Task: estimate the HSE06 on r²SCAN geometries result for a Zn atom (bonded to 4 O; 3.33 Å from the defect) at interstitial H (charge -1; as a hydroxyl; nearest metals Ga at 2.4 Å, Zn at 2.6 Å, In at 2.8 Å, Ga at 3.1 Å and Zn at 3.3 Å) in am-InGaZnO4 (remark: such values missed their lab check; a learned potential made the glass; metals trap two of the electrons, and in HSE06 such forms are almost never as stable as charge +1; includes a lasting rearrangement of the glass).
Answer: ⁶⁷Zn NMR quadrupolar coupling parameter C_Q 28.2 MHz

Task: estimate the LAK on r²SCAN geometries result for a Zn atom (bonded to 4 O at 1.90 to 2.24 Å) in a-In–Ga–Zn–O with cation ratio In:Ga:Zn = 1:1:2 (non-defective cell, melt-quench realization 1) (remark: such values missed their lab check; a learned potential made the glass).
Answer: ⁶⁷Zn NMR quadrupolar coupling parameter C_Q 32.5 MHz